{"compound": "Sc3Pt4Al", "space_group": "P63/mmc", "method": "DFT (PBE)", "formation energy [eV per atom]": -0.91}
{"compound": "Rb2NaFeF6 elpasolite", "method": "DFT (PBE)", "formation energy [eV per atom]": -2.62}
{"compound": "Bi3RuI2", "space_group": "C2/m, #12", "method": "r2SCAN+rVV10", "formation energy [eV per atom]": -0.20}
{"compound": "CaCdSn", "space_group": "F-43m, #216", "method": "r2SCAN meta-GGA", "formation energy [eV per atom]": -0.49}
{"compound": "(NH4)2S4", "space_group": "P2_12_12, #18", "method": "r2SCAN+rVV10", "formation energy [eV per atom]": -0.28, "experiment": "NH4S2 (phase not stated): formation enthalpy = -34.5 kcal/mol"}
{"compound": "ZrTi2BC2", "space_group": "Cmcm, #63", "method": "r2SCAN meta-GGA", "formation energy [eV per atom]": -0.91}
{"compound": "BaCaTc2O6", "space_group": "Cmcm, #63", "method": "r2SCAN meta-GGA", "formation energy [eV per atom]": -2.37}
{"compound": "Cs2PbBr4Cl2", "space_group": "I4/mmm, #139", "method": "r2SCAN+rVV10", "formation energy [eV per atom]": -1.44}
{"compound": "BaFeO(BO3)", "space_group": "P-6, #174", "method": "r2SCAN meta-GGA", "formation energy [eV per atom]": -2.49}
{"compound": "Cs2GaH4I", "space_group": "P4/nbm, #125", "method": "r2SCAN meta-GGA", "formation energy [eV per atom]": -0.63}
{"compound": "BaCo2(PO4)2", "space_group": "R-3, #148", "method": "r2SCAN meta-GGA", "formation energy [eV per atom]": -2.33}
{"compound": "CaFe5As3", "space_group": "P2_1/m, #11", "method": "r2SCAN meta-GGA", "formation energy [eV per atom]": -0.32}